Simulation summary

the PdIrTe3 (110) surface [Cmc2_1, #36] (8.0 Å thick) was studied in DFT-r2SCAN, where its calculated bandgap energy equals 0.00 eV.
Within DFT-HSE06, a two-dimensional crystal of In2S2Se is found to have an electron affinity χ of 5.71 eV.
Substitutional As on the S site (next to 4 Bi) in SrBi2S4 [Cmcm, #63] (6.25% As doping) was studied in vdW-DF2 (remark: doubtful), where its calculated width of the largest electronic gap close to E_F equals 0.580 eV.
Within r2SCAN+rVV10, the monoclinic LaTaO4 (001) surface (3.8 Å thick) is found to have an electron affinity χ of 1.44 eV.